formula, symmetry, method, result, measured
Nd5Se4, R-3m, r2SCAN, volumetric mass density 6.72 g cm⁻³; energy relative to competing phases 40 meV/atom; Fermi-level density of states 0.55 per eV per atom, -
NbRh3Al2, "P-3m1, no. 164", r2SCAN, volumetric mass density 8.77 g cm⁻³; cohesive energy (E_coh) 5.82 eV atom⁻¹, -
Li2WO3(TeO3), P21/c, r2SCAN+rVV10, volumetric mass density 5.86 g cm⁻³; energy relative to competing phases -1 meV/atom; cohesive energy (E_coh) 5.17 eV atom⁻¹, density = 5.729 g/cm³ (calculated from unit cell)
trilithium hexafluorogallate, "R3, no. 146", r2SCAN, volumetric mass density 3.54 g cm⁻³; energy relative to competing phases -17 meV/atom; cohesive energy (E_coh) 4.38 eV atom⁻¹, -
La2RuIn8, "P4/mmm, no. 123", r2SCAN+rVV10, volumetric mass density 7.90 g cm⁻³; energy relative to competing phases 4 meV/atom; cohesive energy (E_coh) 3.80 eV atom⁻¹; Fermi-level density of states 0.37 per eV per atom, -
LaNi4Si, Cmmm, LDA, volumetric mass density 8.27 g cm⁻³; energy relative to competing phases -25 meV/atom; Fermi-level density of states 0.67 per eV per atom, -
CuGa2AsTe2, "I-4m2, no. 119", r2SCAN, volumetric mass density 5.73 g cm⁻³; energy relative to competing phases 17 meV/atom; cohesive energy (E_coh) 3.19 eV atom⁻¹, -
TiTa4S10, "R3m, no. 160", r2SCAN, volumetric mass density 5.88 g cm⁻³; energy relative to competing phases 36 meV/atom; cohesive energy (E_coh) 5.63 eV atom⁻¹; Fermi-level density of states 0.55 per eV per atom, -
Ta5C4, "I4/m, no. 87", r2SCAN, volumetric mass density 14.53 g cm⁻³; energy relative to competing phases 24 meV/atom; cohesive energy (E_coh) 8.46 eV atom⁻¹; Fermi-level density of states 0.31 per eV per atom, -
MnPt7Ge2, "I4/mmm, no. 139", r2SCAN, volumetric mass density 16.29 g cm⁻³; energy relative to competing phases 3 meV/atom; cohesive energy (E_coh) 5.53 eV atom⁻¹; Fermi-level density of states 0.41 per eV per atom, -
TaWSe4, "P-6m2, no. 187", r2SCAN+D4, volumetric mass density 8.65 g cm⁻³; energy relative to competing phases 21 meV/atom; Fermi-level density of states 0.26 per eV per atom, "W0.50Ta0.50Se2 (alloy, CdCl2 type, R-3m): density = 8.999 g/cm³ (powder, X-ray density)"
AlSiTe3, "P-31m, no. 162", r2SCAN+D4, volumetric mass density 4.95 g cm⁻³; energy relative to competing phases -8 meV/atom, -
Lu5S2, C2/c, r2SCAN, volumetric mass density 9.50 g cm⁻³; energy relative to competing phases 142 meV/atom; cohesive energy (E_coh) 4.98 eV atom⁻¹; Fermi-level density of states 0.78 per eV per atom, -
Th2Pd2Au, "P4/mbm, no. 127", r2SCAN, volumetric mass density 12.61 g cm⁻³; energy relative to competing phases -4 meV/atom; cohesive energy (E_coh) 5.51 eV atom⁻¹; Fermi-level density of states 0.69 per eV per atom, -
Y3InO, "Pm-3m, no. 221", r2SCAN, volumetric mass density 6.08 g cm⁻³; energy relative to competing phases 15 meV/atom; cohesive energy (E_coh) 5.09 eV atom⁻¹; Fermi-level density of states 0.58 per eV per atom, -
Sc3SbTe2, Cmcm, r2SCAN+rVV10, volumetric mass density 5.55 g cm⁻³; energy relative to competing phases -6 meV/atom; cohesive energy (E_coh) 4.73 eV atom⁻¹; Fermi-level density of states 0.49 per eV per atom, -
ordered Hg0.75Cd0.25Te, "I-42m, no. 121", r2SCAN+rVV10, volumetric mass density 7.31 g cm⁻³; energy relative to competing phases 4 meV/atom; cohesive energy (E_coh) 1.92 eV atom⁻¹, -
monoclinic Nb6C5, C2/m, r2SCAN, volumetric mass density 7.62 g cm⁻³; energy relative to competing phases -64 meV/atom; cohesive energy (E_coh) 7.66 eV atom⁻¹; Fermi-level density of states 0.36 per eV per atom, -
Cu2MnAl Heusler alloy, -, r2SCAN, volumetric mass density 6.74 g cm⁻³; energy relative to competing phases -5 meV/atom; cohesive energy (E_coh) 3.88 eV atom⁻¹; Fermi-level density of states 0.30 per eV per atom, "density = 6.6 g/cm³ (β, ordered Heusler, calculated from X-ray structure)"
BiTe2, "C2/m, no. 12", rev-vdW-DF2, volumetric mass density 7.41 g cm⁻³; energy relative to competing phases 54 meV/atom, -
zinc(II) oxide, -, r2SCAN, volumetric mass density 5.72 g cm⁻³; energy relative to competing phases -971 meV/atom; cohesive energy (E_coh) 3.79 eV atom⁻¹, "density = 5.68 g/cm³ (zincite, from specific gravity), cohesive energy = 174 kcal/mol (four-coordinate structure)"
BaAg5Al7, "Imm2, no. 44", r2SCAN, volumetric mass density 5.92 g cm⁻³; energy relative to competing phases 28 meV/atom; cohesive energy (E_coh) 3.32 eV atom⁻¹; Fermi-level density of states 0.24 per eV per atom, -
CuCd2GaSe4, "I-4, no. 82", r2SCAN+rVV10, volumetric mass density 5.66 g cm⁻³; energy relative to competing phases 9 meV/atom; cohesive energy (E_coh) 3.21 eV atom⁻¹, -
Ce3GaN, "Pm-3m, no. 221", r2SCAN, volumetric mass density 7.21 g cm⁻³; energy relative to competing phases -2 meV/atom; cohesive energy (E_coh) 4.86 eV atom⁻¹; Fermi-level density of states 1.18 per eV per atom, -